In3Ru in P42/mnm, #136, [110] axis strained uniaxially by +0.8% by vdW-DF => energy relative to the unstrained cell 0.493 meV/atom, uniaxial stress, positive in tension 0.812 GPa
AlBO4Zn in I-4, #82, -0.8% isotropic strain within the (001) plane by GGA-PBEsol => energy relative to the unstrained cell 0.731 meV/atom, mean in-plane stress, positive in tension -1.444 GPa
P2SnZn in P-4m2, #115, -1% isotropic strain within the (001) plane by GGA-PBEsol => energy relative to the unstrained cell 1.660 meV/atom, mean in-plane stress, positive in tension -1.139 GPa
cubic antiperovskite Mg3NSb, -1.6% isotropic strain within the (001) plane by vdW-DF-cx => energy relative to the unstrained cell 4.960 meV/atom, mean in-plane stress, positive in tension -2.932 GPa
O4SnZr in I-4m2, #119, (001) plane strained biaxially by +2.4%, remaining dimensions unchanged by TM => energy relative to the unstrained cell 17.48 meV/atom, mean in-plane stress, positive in tension 8.254 GPa
Al3AsNP in Imm2, #44, [010] axis strained uniaxially by -0.5% by vdW-DF-C09 => energy relative to the unstrained cell 0.182 meV/atom, uniaxial stress, positive in tension -0.674 GPa
Al3As2In4Sb5 in R3m, #160, [0001] axis strained uniaxially by +2% by MACE-MPA-0 (machine-learned potential) => energy relative to the unstrained cell 2.768 meV/atom, uniaxial stress, positive in tension 1.400 GPa
ordered Cd0.4Zn0.6S0.4Te0.6 in R3m, #160, +2.4% isotropic strain within the (0001) plane by GGA-PBEsol => energy relative to the unstrained cell 8.733 meV/atom, mean in-plane stress, positive in tension 2.134 GPa
LuScB2O6 in R-3, -0.5% uniaxial strain along [0001] by PET-OMat-S (machine-learned potential) => energy relative to the unstrained cell 0.119 meV/atom, uniaxial stress, positive in tension -0.686 GPa
Ba2Er2O5 in C2/m, #12, +0.75% isotropic strain within the (010) plane by rigid-ion Morse (force field) => energy relative to the unstrained cell 0.885 meV/atom, mean in-plane stress, positive in tension 1.095 GPa
PTa in I41md, #109, [110] axis strained uniaxially by -0.8% by WC => energy relative to the unstrained cell 1.313 meV/atom, uniaxial stress, positive in tension -3.359 GPa
NaLiCdTiO4 in I-4, -1.5% biaxial strain in the (001) plane by CHGNet 0.3.0 (machine-learned potential) => energy relative to the unstrained cell 0.788 meV/atom, mean in-plane stress, positive in tension -0.628 GPa